DFT results

Within PBEsol on rescaled r²SCAN geometries, a free-standing 3.1 nm thick (111) film of Cu in Fm-3m (15 atomic layers, with 9 H atoms/nm² adsorbed in an ordered layer on the top face, 300 K, current along [10-1]) (remark: not checked against measurements) is found to have a ballistic electrical conductance per unit width with a rigid -0.2 eV shift of the Fermi level of 33.0 G₀/nm, a ballistic electrical conductance per unit width with a rigid -0.1 eV shift of the Fermi level of 32.9 G₀/nm, a ballistic electrical conductance per unit width with a rigid +0.1 eV shift of the Fermi level of 32.5 G₀/nm and a ballistic electrical conductance per unit width with a rigid +0.2 eV shift of the Fermi level of 32.6 G₀/nm.
Within DD-RSH-CAM, an In-on-Si substitution in 3C-SiC in F-43m (remark: this charge state isn't settled) is found to have a shortest In–C bond length, q = 0 of 2.11 Å, an In dopant offset from the lattice site at q = 0 of 0.02 Å, a shortest In–C bond length, q = -1 of 2.13 Å and an In dopant offset from the lattice site at q = -1 of 0.00 Å.
Within a collision-limit estimate on r²SCAN-D4//PBE0-D3(BJ), the gas-phase reaction Co(dmp)3 → Co(dmp)2 + dmp (dmp: 3-dimethylaminopropyl) (remark: not checked against measurements; a ground state's spin is unsure) is found to have an upper-limit estimate of log10(k∞ / s⁻¹) at T = 200 °C of 8.3, an upper-limit estimate of log10(k∞ / s⁻¹) at T = 300 °C of 10.8 and an upper-limit estimate of log10(k∞ / s⁻¹) at T = 400 °C of 12.5.
The initial uptake of RuO4 after the inhibitor 2,2,6,6-tetramethyl-3,5-heptanedione (enol) (100 Pa; a full layer wherever it stays) on bare Ru(0001) versus methylated amorphous SiO2 (a model of SiOCH), with 2.8 Si-CH3 and 1.4 OH per nm² (precursor at 10 Pa) was studied in transition-state theory on rev-vdW-DF2//r²SCAN+rVV10 (no better than guessing on published processes) (remark: this method missed its lab check on sticking probabilities; first steps on ideal surfaces, not a film's selectivity; one patch of a glass that a learned potential made; the slab may have a lower form; this approach missed its lab check on selectivity; uptake on Ru(0001) is rough; uptake on SiOCH may be too low), where its log10(R_Ru(0001)/R_SiOCH) for uptake at 150 °C equals 13.7, its log10(R_Ru(0001)/R_SiOCH) for uptake at 250 °C equals 11.8 and its log10(R_Ru(0001)/R_SiOCH) for uptake at 350 °C equals 10.4.